DFT results

We ran r2SCAN meta-GGA on Zn5Ga16Ge3As24 (P2) and found that its density is 5.29 g/cc, its signed distance to the hull of all other phases (positive above) is 20 meV per atom, its E_coh is 3.13 eV atom⁻¹ and its D(E_F) is 0.17 per eV per atom.
When Pt2IrZrSc2Sb3 (Imm2) is calculated with the study of doping limits (r2SCAN, against HSE06's band edges), the p-type Fermi-level pinning energy above the valence-band maximum is -0.52 eV and the n-type doping limit below the conduction band minimum is 0.22 eV.
When nickelous nitrate (Pa-3) is calculated with r2SCAN+U, the enthalpy of formation is -0.60 eV atom⁻¹. As measured, Ni(NO3)2 (phase not stated) has a formation enthalpy of -99.2 kcal/mol (298 K).
We ran r2SCAN+rVV10 on a (001) slab of Sc5N7 (P4/mmm) and found that its specific surface energy is 0.32 J/m2.